Simulation summary

Mg2Ag3In (Cmmm) / DFT (r2SCAN) / width of hyperbolic range: 0.00 eV / mean interband ε2 from 800 to 2500 nm: 22